DFT results

At the r2SCAN level, Ca4P2BrI in R-3m shows a calculated density of 3.123 g/cc, a mean distance to the closest neighbouring atom of 2.959 Å, a unit-cell edge length a of 4.270 Å, a c of 43.34 Å and an average of the 6 shortest interatomic distances from the P site of 2.845 Å.
At the PBEsol level, TbMn4Au in F-43m (remark: not the ground state) shows a calculated density of 11.32 g/cc, a mean distance to the closest neighbouring atom of 2.598 Å, a unit-cell edge length a of 6.965 Å and an average of the 6 shortest interatomic distances from the Mn site of 2.462 Å.
According to r2SCAN, Fr₈Pd₄SbP₃ in No. 44 has a calculated density of 6.528 g/cc, a mean distance to the closest neighbouring atom of 2.988 Å, a unit-cell edge length a of 11.48 Å, a b of 14.27 Å, a c of 7.530 Å and an average of the 2 shortest interatomic distances from the P site of 2.261 Å.
According to r2SCAN, Ta₄VW in No. 99 has a calculated density of 15.69 g/cc and a mean distance to the closest neighbouring atom of 2.772 Å.
At the PBEsol level, BaCuPb₂ in No. 63 shows a calculated density of 8.943 g/cc, a mean distance to the closest neighbouring atom of 2.921 Å, a unit-cell edge length a of 4.859 Å, a b of 19.54 Å, a c of 4.815 Å and a d_avg (Pb site to first-shell neighbours) of 2.815 Å.
At the r2SCAN level, rock-salt AgF in Fm-3m shows a calculated density of 7.078 g/cc, a mean distance to the closest neighbouring atom of 2.460 Å, a unit-cell edge length a of 4.919 Å and an average of the 6 shortest interatomic distances from the Ag site of 2.460 Å. In the lab, it shows a density of 7.076 g/cm³ (rock salt (B1)) and a = 4.93 Å (NaCl type).
At the HSE06 level, Cd₄ZnHgS₆ in No. 1 shows a calculated density of 5.107 g/cc, a mean distance to the closest neighbouring atom of 2.467 Å, a unit-cell edge length a of 7.121 Å, a b of 7.125 Å, a c of 7.124 Å and an average of the 4 shortest interatomic distances from the S site of 2.521 Å.
At the r2SCAN level, Ru₂NiSn in No. 123 shows a calculated density of 11.03 g/cc, a mean distance to the closest neighbouring atom of 2.648 Å, a unit-cell edge length a of 4.272 Å, a c of 3.131 Å and an average of the 12 shortest interatomic distances from the Ru site of 2.773 Å.
According to r²SCAN+rVV10, W₃Se₂Te₄ in No. 187 has a calculated density of 9.122 g/cc, a mean distance to the closest neighbouring atom of 2.660 Å, a unit-cell edge length a of 3.451 Å, a c of 21.53 Å and an average of the 6 shortest interatomic distances from the W site of 2.661 Å.
At the r2SCAN level, HfSiO4 in F-43m (-2.4% uniaxial strain along [110]) shows a calculated density of 3.281 g/cc, a mean distance to the closest neighbouring atom of 1.667 Å, a smallest first-neighbour distance of hafnium of 1.921 Å, a maximum distance from Hf to its first-shell neighbors of 1.934 Å and an avg. transverse strain εT of 0.939 %. Experimentally, unstrained HfSiO4 (hafnon, zircon type, I41/amd) has a density of 7 g/cm³.
According to r2SCAN, Ba3HfSnO7 in I4mm has a calculated density of 7.280 g/cc, a mean distance to the closest neighbouring atom of 2.238 Å, a unit-cell edge length a of 4.161 Å, a c of 21.64 Å and a d_avg (Ba site to first-shell neighbours) of 2.895 Å.
According to r2SCAN, In₂AlGa₅P₆Bi₂ in No. 6 has a calculated density of 5.155 g/cc, a mean distance to the closest neighbouring atom of 2.436 Å, a unit-cell edge length a of 7.076 Å, a b of 4.090 Å, a c of 13.66 Å and a conventional unit cell angle β of 99.99 degrees.
According to r2SCAN, Mg₂Cd₃ZnSe₆ in No. 10 has a calculated density of 5.774 g/cc, a mean distance to the closest neighbouring atom of 2.648 Å, a unit-cell edge length a of 6.916 Å, a b of 3.951 Å, a c of 9.737 Å and a conventional unit cell angle β of 90.46 degrees.
According to PBEsol, TaPt6Sb in P4/mmm has a calculated density of 19.11 g/cc, a mean distance to the closest neighbouring atom of 2.761 Å, a unit-cell edge length a of 3.971 Å, a c of 8.121 Å and an average of the 12 shortest interatomic distances from the Pt site of 2.830 Å.
At the r2SCAN level, Ir₄Rh₄Zn₄Al₃Ga in No. 111 shows a calculated density of 12.37 g/cc, a mean distance to the closest neighbouring atom of 2.576 Å, a unit-cell edge length a of 5.978 Å, a c of 5.985 Å and an average of the 14 shortest interatomic distances from the Ga site of 2.758 Å.
According to PBEsol, V₄PbSiN₂ in No. 10 has a calculated density of 7.836 g/cc, a mean distance to the closest neighbouring atom of 2.170 Å, a unit-cell edge length a of 5.222 Å, a b of 2.976 Å, a c of 6.693 Å and a conventional unit cell angle β of 107.9 degrees.
At the r2SCAN level, Mg₃InHf₄Co₆ in No. 6 shows a calculated density of 9.272 g/cc, a mean distance to the closest neighbouring atom of 2.602 Å, a unit-cell edge length a of 7.344 Å, a b of 4.335 Å, a c of 7.511 Å and a conventional unit cell angle β of 109.9 degrees.
According to r2SCAN, ordered Ga₄.₅In₁.₅N in No. 164 has a calculated density of 6.531 g/cc, a mean distance to the closest neighbouring atom of 2.256 Å, a unit-cell edge length a of 6.313 Å, a c of 7.365 Å and a d_avg (Ga site to first-shell neighbours) of 2.400 Å.
According to PBEsol, CaCuOS in No. 186 has a calculated density of 3.908 g/cc, a mean distance to the closest neighbouring atom of 2.078 Å, a unit-cell edge length a of 3.693 Å, a c of 10.91 Å and a d_avg (Cu site to first-shell neighbours) of 1.918 Å.
At the r2SCAN level, Li₃CoC₄ in No. 71 shows a calculated density of 2.652 g/cc, a mean distance to the closest neighbouring atom of 1.737 Å, a b of 4.221 Å, a c of 11.02 Å and a d_avg (Li site to first-shell neighbours) of 2.480 Å.
At the HSE06 level, PbBi₃Fe₃TiO₁₂ in No. 146 shows a calculated density of 8.128 g/cc, a mean distance to the closest neighbouring atom of 1.990 Å, a unit-cell edge length a of 5.596 Å, a c of 28.06 Å and an average of the 12 shortest interatomic distances from the Pb site of 2.869 Å.
According to r2SCAN, MoSn₂ in No. 70 has a calculated density of 8.848 g/cc, a mean distance to the closest neighbouring atom of 2.832 Å, a unit-cell edge length a of 5.529 Å, a b of 9.602 Å, a c of 18.86 Å and an average of the 10 shortest interatomic distances from the Mo site of 2.856 Å.
At the HSE06 level, KBaTeF in P4/nmm shows a calculated density of 4.311 g/cc, a mean distance to the closest neighbouring atom of 3.051 Å, a unit-cell edge length a of 4.812 Å, a c of 10.75 Å and an average of the 8 shortest interatomic distances from the K site of 3.400 Å.
At the r²SCAN+rVV10 level, ZrPt₂S₄Se₂ in No. 156 shows a calculated density of 6.785 g/cc, a mean distance to the closest neighbouring atom of 2.480 Å, a unit-cell edge length a of 3.634 Å, a c of 16.43 Å and an average of the 6 shortest interatomic distances from the Zr site of 2.610 Å.
At the r2SCAN level, ZrAgGe in P4/nmm shows a calculated density of 8.163 g/cc, a mean distance to the closest neighbouring atom of 2.739 Å, a unit-cell edge length a of 3.903 Å, a c of 7.255 Å and an average of the 12 shortest interatomic distances from the Ag site of 2.916 Å.
According to r2SCAN, CSi₄ in No. 44 has a calculated density of 2.655 g/cc, a mean distance to the closest neighbouring atom of 2.051 Å, a unit-cell edge length a of 3.500 Å, a b of 17.63 Å, a c of 5.043 Å and an average of the 4 shortest interatomic distances from the C site of 1.972 Å.
According to r2SCAN, Sr₂PtCd₃Ga₄ in No. 115 has a calculated density of 7.229 g/cc, a mean distance to the closest neighbouring atom of 2.822 Å, a unit-cell edge length a of 4.527 Å, a c of 11.05 Å and a d_avg (Cd site to first-shell neighbours) of 2.694 Å.
According to rVV10, OsS₂Cl₁₂ in No. 12 has a calculated density of 2.914 g/cc, a mean distance to the closest neighbouring atom of 2.211 Å, a unit-cell edge length a of 13.01 Å, a b of 10.60 Å, a c of 5.916 Å and a conventional unit cell angle β of 108.4 degrees.
At the PBEsol level, FePt₂Rh in No. 119 shows a calculated density of 16.41 g/cc, a mean distance to the closest neighbouring atom of 2.694 Å, a unit-cell edge length a of 3.828 Å, a c of 7.581 Å and an average of the 12 shortest interatomic distances from the Pt site of 2.698 Å.
According to r²SCAN+D3(BJ), PdGeS4 in P2/m has a calculated density of 4.366 g/cc, a mean distance to the closest neighbouring atom of 2.374 Å, a unit-cell edge length a of 5.957 Å, a b of 3.442 Å, a c of 6.020 Å and a conventional unit cell angle β of 108.7 degrees.
According to r2SCAN, Cu2HgPbS3Se in P1 (P1 order with 67% unlike pairs) has a calculated density of 6.411 g/cc and a mean distance to the closest neighbouring atom of 2.375 Å.
According to r2SCAN, TiMnAu₆ in No. 123 has a calculated density of 15.40 g/cc, a mean distance to the closest neighbouring atom of 2.881 Å, a unit-cell edge length a of 4.074 Å and an average of the 12 shortest interatomic distances from the Au site of 2.904 Å.